Calculated properties

When monoclinic GaAuBa₂ (space group P2₁/m) is calculated with DFT (r2SCAN), the Im ε_inter at ħω = 0.5 eV is 52, the Im ε_inter at ħω = 0.75 eV is 37, the Im ε_inter at ħω = 1 eV is 21, the Im ε_inter at ħω = 1.25 eV is 19, the Im ε_inter at ħω = 1.5 eV is 18 and the Im ε_inter at ħω = 2 eV is 12.
When Nb4CoP (space group P4/mcc) is calculated with DFT (r2SCAN), the Im ε_inter at ħω = 0.5 eV is 87, the Im ε_inter at ħω = 0.75 eV is 54, the Im ε_inter at ħω = 1 eV is 44, the Im ε_inter at ħω = 1.25 eV is 37, the Im ε_inter at ħω = 1.5 eV is 39 and the Im ε_inter at ħω = 2 eV is 35.
We ran DFT (r2SCAN) on tetragonal Ga₅ZnMg (space group P4/mmm) and found that its Im ε_inter at ħω = 3 eV is 8.6 and its Im ε_inter at ħω = 5 eV is 2.0.
We ran DFT (r2SCAN) on orthorhombic Zn₂Ag₇Mg₂ (space group Imm2) and found that its Im ε_inter at ħω = 0.5 eV is 106, its Im ε_inter at ħω = 0.75 eV is 56, its Im ε_inter at ħω = 1 eV is 53, its Im ε_inter at ħω = 1.25 eV is 29, its Im ε_inter at ħω = 1.5 eV is 15 and its Im ε_inter at ħω = 2 eV is 6.2.
We ran DFT (r2SCAN) on rhombohedral CuRh₃La₂ (space group R3̄m) and found that its Im ε_inter at ħω = 3 eV is 19 and its Im ε_inter at ħω = 5 eV is 9.2.
We ran DFT (r2SCAN) on cubic TlPd₃H (space group Pm3̄m) and found that its Im ε_inter at ħω = 3 eV is 11 and its Im ε_inter at ħω = 5 eV is 5.6.
We ran DFT (r2SCAN) on orthorhombic TlAu₃Cs₂ (space group Pmma) and found that its Im ε_inter at ħω = 3 eV is 7.2 and its Im ε_inter at ħω = 5 eV is 3.6.
We ran DFT (r2SCAN) on Zr2PdPtAl2 (space group P-6m2) and found that its Im ε_inter at ħω = 3 eV is 11 and its Im ε_inter at ħω = 5 eV is 8.4.
When tetragonal Ru₂Sr₂GeSi (space group P4mm) is calculated with DFT (r2SCAN), the Im ε_inter at ħω = 0.5 eV is 2.5, the Im ε_inter at ħω = 0.75 eV is 28, the Im ε_inter at ħω = 1 eV is 41, the Im ε_inter at ħω = 1.25 eV is 30, the Im ε_inter at ħω = 1.5 eV is 17 and the Im ε_inter at ħω = 2 eV is 11.
We ran DFT (r2SCAN) on cubic PdIrTiHf (space group F4̄3m) and found that its Im ε_inter at ħω = 0.5 eV is 78, its Im ε_inter at ħω = 0.75 eV is 64, its Im ε_inter at ħω = 1 eV is 50, its Im ε_inter at ħω = 1.25 eV is 22, its Im ε_inter at ħω = 1.5 eV is 14 and its Im ε_inter at ħω = 2 eV is 9.7.
We ran DFT (r2SCAN) on hexagonal In₂Pd₄LaCa (space group P6̄m2) and found that its Im ε_inter at ħω = 3 eV is 7.9 and its Im ε_inter at ħω = 5 eV is 5.5.
We ran DFT (r2SCAN) on orthorhombic Ir₄MgBa₂Si₄ (space group Cmcm) and found that its Im ε_inter at ħω = 0.5 eV is 57, its Im ε_inter at ħω = 0.75 eV is 23, its Im ε_inter at ħω = 1 eV is 11, its Im ε_inter at ħω = 1.25 eV is 13, its Im ε_inter at ħω = 1.5 eV is 13 and its Im ε_inter at ħω = 2 eV is 15.
When ZrNiPtZn (space group F-43m) is calculated with DFT (r2SCAN), the Im ε_inter at ħω = 3 eV is 12 and the Im ε_inter at ħω = 5 eV is 11.
When Sc4Te5Se (space group C2/m) is calculated with r²SCAN+rVV10, the Im ε_inter at ħω = 3 eV is 8.2 and the Im ε_inter at ħω = 5 eV is 6.6.
We ran DFT (r2SCAN) on tetragonal Ru₂Hf₃Mg (space group P4/mmm) and found that its Im ε_inter at ħω = 0.5 eV is 38, its Im ε_inter at ħω = 0.75 eV is 35, its Im ε_inter at ħω = 1 eV is 30, its Im ε_inter at ħω = 1.25 eV is 33, its Im ε_inter at ħω = 1.5 eV is 33 and its Im ε_inter at ħω = 2 eV is 28.
When Th2Al7 (space group Pbam) is calculated with DFT (r2SCAN), the Im ε_inter at ħω = 0.5 eV is 99, the Im ε_inter at ħω = 0.75 eV is 77, the Im ε_inter at ħω = 1 eV is 69, the Im ε_inter at ħω = 1.25 eV is 52, the Im ε_inter at ħω = 1.5 eV is 48 and the Im ε_inter at ħω = 2 eV is 36.
We ran DFT (r2SCAN) on monoclinic Ta₆ZrC₃S₆ (space group C2/m) and found that its Im ε_inter at ħω = 3 eV is 9.3 and its Im ε_inter at ħω = 5 eV is 8.6.
When Rh2Pd2Pt (space group Cmcm) is calculated with DFT (r2SCAN), the Im ε_inter at ħω = 3 eV is 12 and the Im ε_inter at ħω = 5 eV is 4.1.
We ran DFT (r2SCAN) on monoclinic Ru₃La₂B₅ (space group C2) and found that its Im ε_inter at ħω = 3 eV is 15 and its Im ε_inter at ħω = 5 eV is 9.0.
We ran DFT (r2SCAN) on Y2IrGa8 (space group P4/mmm) and found that its Im ε_inter at ħω = 0.5 eV is 55, its Im ε_inter at ħω = 0.75 eV is 38, its Im ε_inter at ħω = 1 eV is 34, its Im ε_inter at ħω = 1.25 eV is 35, its Im ε_inter at ħω = 1.5 eV is 35 and its Im ε_inter at ħω = 2 eV is 24.
When orthorhombic Ni₃Ta₂B₂ (space group Cmmm) is calculated with DFT (r2SCAN), the Im ε_inter at ħω = 0.5 eV is 73, the Im ε_inter at ħω = 0.75 eV is 52, the Im ε_inter at ħω = 1 eV is 45, the Im ε_inter at ħω = 1.25 eV is 37, the Im ε_inter at ħω = 1.5 eV is 33 and the Im ε_inter at ħω = 2 eV is 24.
We ran DFT (r2SCAN) on tetragonal AlGaNi₂Fe₂Ti₂ (space group P4̄m2) and found that its Im ε_inter at ħω = 0.5 eV is 50, its Im ε_inter at ħω = 0.75 eV is 34, its Im ε_inter at ħω = 1 eV is 26, its Im ε_inter at ħω = 1.25 eV is 21, its Im ε_inter at ħω = 1.5 eV is 20 and its Im ε_inter at ħω = 2 eV is 20.
When hexagonal Rh₂Mg (space group P6₃/mmc) is calculated with DFT (r2SCAN), the Im ε_inter at ħω = 0.5 eV is 53, the Im ε_inter at ħω = 0.75 eV is 48, the Im ε_inter at ħω = 1 eV is 57, the Im ε_inter at ħω = 1.25 eV is 44, the Im ε_inter at ħω = 1.5 eV is 32 and the Im ε_inter at ħω = 2 eV is 22.
We ran DFT (r2SCAN) on tetragonal ZnPd₃La₂Ge₄ (space group P4̄m2) and found that its Im ε_inter at ħω = 3 eV is 12 and its Im ε_inter at ħω = 5 eV is 7.7.
We ran DFT (r2SCAN) on CaRu2GaP (space group I4mm) and found that its Im ε_inter at ħω = 0.5 eV is 26, its Im ε_inter at ħω = 0.75 eV is 32, its Im ε_inter at ħω = 1 eV is 31, its Im ε_inter at ħω = 1.25 eV is 28, its Im ε_inter at ħω = 1.5 eV is 20 and its Im ε_inter at ħω = 2 eV is 15.
We ran DFT (r2SCAN) on tetragonal Ni₉Zr₂Sb (space group P4/mmm) and found that its Im ε_inter at ħω = 0.5 eV is 17, its Im ε_inter at ħω = 0.75 eV is 48, its Im ε_inter at ħω = 1 eV is 42, its Im ε_inter at ħω = 1.25 eV is 39, its Im ε_inter at ħω = 1.5 eV is 54 and its Im ε_inter at ħω = 2 eV is 31.
We ran DFT (r2SCAN) on orthorhombic Sn₃ZnNb₁₂ (space group Pmmm) and found that its Im ε_inter at ħω = 3 eV is 20 and its Im ε_inter at ħω = 5 eV is 9.9.
We ran DFT (r2SCAN) on Ta2Ni3Si (space group P63/mmc) and found that its Im ε_inter at ħω = 3 eV is 17 and its Im ε_inter at ħω = 5 eV is 10.
When orthorhombic In₃Y₂Ge (space group Pmm2) is calculated with DFT (r2SCAN), the Im ε_inter at ħω = 0.5 eV is 67, the Im ε_inter at ħω = 0.75 eV is 34, the Im ε_inter at ħω = 1 eV is 32, the Im ε_inter at ħω = 1.25 eV is 32, the Im ε_inter at ħω = 1.5 eV is 32 and the Im ε_inter at ħω = 2 eV is 23.
When rhombohedral AlZnPd₂Sc₄ (space group R3̄m) is calculated with DFT (r2SCAN), the Im ε_inter at ħω = 0.5 eV is 61, the Im ε_inter at ħω = 0.75 eV is 19, the Im ε_inter at ħω = 1 eV is 9.7, the Im ε_inter at ħω = 1.25 eV is 9.0, the Im ε_inter at ħω = 1.5 eV is 8.2 and the Im ε_inter at ħω = 2 eV is 8.3.
We ran DFT (r2SCAN) on orthorhombic MoHoC₂ (space group Pnma) and found that its Im ε_inter at ħω = 3 eV is 14 and its Im ε_inter at ħω = 5 eV is 9.3.
When tetragonal Ir₂MnW (space group P4/mmm) is calculated with DFT (r2SCAN), the Im ε_inter at ħω = 0.5 eV is 28, the Im ε_inter at ħω = 0.75 eV is 31, the Im ε_inter at ħω = 1 eV is 29, the Im ε_inter at ħω = 1.25 eV is 28, the Im ε_inter at ħω = 1.5 eV is 29 and the Im ε_inter at ħω = 2 eV is 40.